First-principles data

[HSE06 on r2SCAN geometries] a-InGaZnO4 (low density, 5.53 g/cc), Zn atom (bonded to 5 O; 3.37 Å from the defect) at interstitial H (charge -1; as H on metal; nearest metals In at 1.8 Å, In at 2.0 Å, In at 3.3 Å, Zn at 3.4 Å and Ga at 3.4 Å) (remark: such values missed their lab check; a learned potential made the glass; usually not the lowest form at this charge): ⁶⁷Zn C_Q = -11.4 MHz
[DFT (PBEsol)] clean Si0.75Ge0.25(001)-2×1, band of the antisymmetric deformation of GeH3 bonded to Si (2 modes per cell) at the reacting site after the step GeH4(g) → GeH3* + H* (at the two atoms of one dimer (bare Si and bare Si)), 2.4 nm² cell (remark: not checked against measurements; the product may have lower forms; rough, from few k-points): infrared band strength per cell, summed over the two in-plane axes = 100 km/mol
[rev-vdW-DF2] PH3 adsorbed on the Al/Rh-terminated RhAl(110) surface: nearest surface Rh distance from adsorbate P = 2.27 Å, d_max(P-H) within the adsorbate = 1.43 Å
[r2SCAN+rVV10] one Pt atom on suspended single-layer 1H-MoSe2 with one O substituting for Se on the upper side, adsorbed state reached from the upper face, periodic substrate layer of 81 atoms: E_HOMO vs. vacuum level on the side with the atom = -5.37 eV, LUMO energy referenced to vacuum at the atom-bearing face = -3.98 eV
[r2SCAN+rVV10] Hf0.5Zr0.5O2 in the antipolar Pbca structure, dual-substituted on the cation sublattice with 6.25% Ca and 6.25% W, σ = 0, single SQS configuration, Hf14Zr14Ca2W2O64: average Bader charge of Ca = 1.58 e, average Bader charge of Hf = 2.73 e, average Bader charge of Zr = 2.69 e, average Bader charge of W = 3.15 e, average Bader charge of O = -1.33 e
[RPBE ΔSCF on r2SCAN+rVV10 geometries] bare C54-TiSi2(001), Cl atom (bonded to Si, and to Ti of the surface; Cl-Si 2.17 Å, Cl-surface Ti 2.64 Å) of intact adsorbed Si2Cl6, coverage 0.64 per nm² (remark: its lab check passed, but had no case like this; the thin slab distorts; the surface is metastable, as it has a lower form; partly dissociated, with a bond stretched by over 18%; at best metastable, as a reacted form is lower; a bond of the surface opens): binding energy E_b of the chlorine 2p3/2 level with respect to the Fermi energy after calibration to one experimental line = 199.86 eV
[r2SCAN meta-GGA] alpha-quartz GeO2, Cu_i: d_min(Cu–O), q = +2 = 1.90 Å
[DFT (PBEsol)] (101) surface of α-cristobalite SiO2 with 4.9 Q³ silanols/nm², band of the antisymmetric Si-H stretch of SiH3 bonded to O (one mode per cell) at the reacting site after the step Hf-O-H* + SiH3(NiPr2) → Hf-O-SiH3* + HNiPr2 (earlier: HfCl4 binds at O-H and loses Cl as HCl, then H2O replaces the grafted group's Cl with OH, releasing HCl (three times)), A_cell = 1.6 nm² (remark: not checked against measurements; the product may have lower forms): absolute IR intensity A per cell (E-field perpendicular to the surface) = 44 km/mol
[r2SCAN+rVV10] H-covered Ir(100) at a coverage of 0.9 H atoms/nm², starting from the clean surface, reaction H(g) → H(surface), A = 1.18 nm² per surface cell (remark: this method missed its lab check): cumulative average reaction energy up to this coverage, starting from zero = -3.12 eV
[PBEsol ΔSCF on r2SCAN+rVV10 geometries] clean monoclinic HfO2(-111) slab, surface O atom (bonded to 3 Hf; 1.0 Å below the surface's top heavy atom; one of 6 alike) (remark: its lab check passed, but had no case like this): O 1s BE (vs. E_vac, one-point calibration to experiment) = 535.23 eV, binding energy offset of the oxygen 1s photoemission peak from the substrate's own peak = -0.42 eV
[DFT (PBEsol)] IrSi [Pnma], substitutional Ir on the Si sublattice paired with a single Si vacancy (remark: the same calculation in r2SCAN missed its lab check on diffusion in compounds; the perfect crystal would probably distort at 0 K; a lower path may exist; the crystal distorts easily, so it may depend on the cell): E_m (∥ a) = 1.67 eV, E_m (∥ a) from the lowest metastable minimum on the path = 1.53 eV, migration energy along the c axis = 1.67 eV, migration energy along c, referenced to the lowest-energy metastable state on the migration path = 1.53 eV
[r2SCAN meta-GGA] a-Ga-Zn-O (cation ratio Ga:Zn = 1:1), Zn atom (neighbours O at 1.93, 1.94, 1.95 and 2.05 Å; nearest metal Zn at 2.86 Å; 5.04 Å from the defect) at an O vacancy (charge +1; the missing O was bonded to 2 Ga and 1 Zn; nearest metals Ga at 1.8 Å, Zn at 2.1 Å, Ga at 2.6 Å, Zn at 3.2 Å and Ga at 3.5 Å) (remark: not checked against measurements; a learned potential made the glass; the isotropic part lacks core polarization; this form is never the stable one in HSE06): a_iso(⁶⁷Zn) = 13.7 MHz, principal ⁶⁷Zn HFCC (smallest in magnitude) = 12.1 MHz, ⁶⁷Zn HFC tensor principal value of intermediate magnitude = 13.1 MHz, ⁶⁷Zn hyperfine tensor eigenvalue of greatest magnitude = 15.9 MHz
[r2SCAN-D4/SMD//B3LYP-D4] Si–Ge bond oxidation by aqueous HO2⁻ in the Si(OSiH3)(GeH3)2-GeH3 cluster model of native-oxide-covered SiGe, 3 extra explicit H2O, [etchant] = 1 M, multistep oxidation pathway (remark: this method missed its lab check; rough, as its top isn't a saddle; ωB97M-V's barriers for Ge and SiGe are far above those from measured etch rates): effective activation Gibbs energy at 25 °C (maximum rise above the lowest preceding minimum, reactants included) = 25.3 kJ mol⁻¹, log₁₀(k_TST/s⁻¹) per bond (25 °C, [etchant] = 1 M) = 8.4
[HSE06-D3//r2SCAN+rVV10] SiMe3(NMe2) adsorbed on Si(100)-(2×1), with one OH and one H on each dimer, and every OH on the same side of the row, coverage 0.85 per nm², intact (remark: not checked against measurements): adsorption energy (negative if bound) = -0.85 eV
[HSE06 + one-dimensional multiphonon theory] beta-Si3N4, Ge_Si, N↑ − N↓ equivalent to 0 μB at q = 0 and 1 μB at q = -1 (remark: one charge is never the lowest (negative U); from an extrapolated curve; such values missed their lab check badly, and real capture can be far faster): direct NMP electron capture cross section, 300 K, charge state 0 = 2.3e-18 cm², direct NMP electron capture cross section, 150 K, charge state 0 = 7.3e-21 cm², direct NMP electron capture cross section, 450 K, charge state 0 = 3.1e-17 cm², electron trapping coefficient at 300 K via direct multiphonon emission, trap charge state 0 prior to capture = 3.2e-11 cm³/s, E_a of the electron capture cross section around 300 K, defect initially in charge state 0 = 0.19 eV
[optB86b-vdW on r2SCAN geometries] NiSi [Pnma], W on Ni's site (remark: not checked against measurements): solution energy of W relative to bulk W and bulk Ni = 1.95 eV